DFT results

Q: What does DD-PBE0 on HSE06 geometries give for W on the Hf site (W_Hf) in HfO2 [Pca21] (charge +1, spin 1/2, about C1 symmetry, nucleus: Hf with 7 O at 2.03 to 2.30 Å, 3.93 Å from the atom with the most spin) (remark: hardly checked against measurements for such a metal; the electron may be partly the host's own; the isotropic part lacks core polarization)?
A: The isotropic ¹⁷⁷Hf hyperfine coupling a is 5.80 MHz and the axial ¹⁷⁷Hf hyperfine coupling b (A∥ = a + 2b) is 0.58 MHz.